DFT results

Cs2AuAlH6 (Cm)
functional: DFT-r2SCAN
remark: doubtful
conduction-band effective mass: 1.12 m_e

strontium aluminum niobate (Sr2AlNbO6) (P4/mmm)
functional: SCAN+rVV10
reciprocal of the direction-averaged inverse hole effective mass: 1.253 m_e

Ba3SiO (Imma), at p = 4.5 GPa
functional: DFT-PBEsol
frequency of the lowest Γ-point optical mode (negative values denote imaginary frequencies): 14.43 cm⁻¹

Rb2LaBiTe2S2 (P2/m)
functional: DFT (LDA)
remark: doubtful: it includes the strain energy of another functional's geometry
enthalpy of mixing ΔH_mix from the P2/m end members Rb2LaBiTe4 and Rb2LaBiS4: 40.84 meV atom⁻¹

SnSi2 (I-4m2), (001) biaxial strain, ε = -2%
functional: GW (G0W0@r2SCAN)
computed smallest direct gap: 0.845 eV

Sc2P (P4/nmm), on the lattice of Sc2As
functional: DFT-r2SCAN
ρ × λ parallel to the c axis: 88.97 10⁻¹⁶ Ω m²

ZrNbCSi (P-3m1)
functional: DFT-HSE06
E_f: -0.78 eV per atom

MgZnSeS (Pna2_1)
functional: DFT-HSE06
atomic volume: 23.0 A^3/atom

TiV2Ru (F-43m)
functional: DFT-PBEsol
mean density of states in a window of roughly ±0.2 eV centred on EF: 1.124 states/eV per atom
mean carrier speed at the Fermi energy: 3.847 10⁵ m/s
arithmetic mean of the Voigt and Reuss shear moduli: 65.98 GPa
Young's modulus (Voigt–Reuss–Hill average): 179.5 GPa
elastic stiffness coefficient c11: 345.9 GPa
elastic stiffness coefficient c12: 148.8 GPa

Ta2AuZn (P4/mmm)
functional: DFT-r2SCAN
c-axis electron-phonon resistivity at room temperature: 28.42 uOhm cm
electron-phonon coupling constant λ: 0.696

Sc2InAlN4 (P2/m)
functional: DFT-PBEsol
arithmetic mean of the Voigt and Reuss shear moduli: 131.5 GPa
Young's modulus (Voigt–Reuss–Hill average): 327.0 GPa
Poisson's ratio from the Hill-averaged bulk and shear moduli: 0.243
isotropic aggregate VP: 8.392 km s⁻¹
transverse wave speed cT in a polycrystalline solid: 4.887 km s⁻¹

Ta3Pd2 (I4/mmm), -1% biaxial strain in the (001) plane
functional: SevenNet-0 (machine-learned potential)
atomic volume: 17.0 A^3/atom